With r2SCAN, we obtain for Mg14SiSb (space group P-6m2) a D(E) averaged from about 0.4 eV below to about 0.4 eV above E_F of 0.340 states/eV per atom.

With r2SCAN, we obtain for hexagonal CrNiP (space group P6̄2m) a D(E) averaged from about 0.4 eV below to about 0.4 eV above E_F of 0.429 states/eV per atom, a spin polarisation near the Fermi level of 31.50 % and a largest atomic spin magnetic moment of 3.018 μ_B.

Calculations on a cobalt dopant on a platinum site in triclinic Ba₆PtAs₂ (space group P1̄) (substituted fraction x = 1/4) with HSE06 yield a D(E) averaged from about 0.4 eV below to about 0.4 eV above E_F of 0.519 states/eV per atom.

Calculations on Ce2Pd4CuGa3 (space group P-4m2) with PBEsol yield a D(E) averaged from about 0.4 eV below to about 0.4 eV above E_F of 1.947 states/eV per atom, a spin polarisation near the Fermi level of 43.70 % and a largest atomic spin magnetic moment of 0.595 μ_B.